WC predicts that a (100)-oriented surface of Pb2SeTe in #31 (9.1 Å film) (remark: doubtful: it includes the strain energy of another functional's geometry) has a surface energy of 0.32 J/m2.
GGA-PBEsol gives a neutral yttrium-on-palladium antisite defect (next to 8 Pd and 4 Y) in AlPd6Y in #123 (32-atom cell, from the pure elements) a defect formation energy of 0.71 eV.
r²SCAN gives chlorine substituting for oxygen in C4CoCsO4 in #82 (1 in 16) a net spin moment of the cell of 1 μB and a largest spin moment on one atom of 0.394 μB.
vdW-DF2 predicts that Mg4NiO5 in #12 has a net moment of 0.20 μB/atom.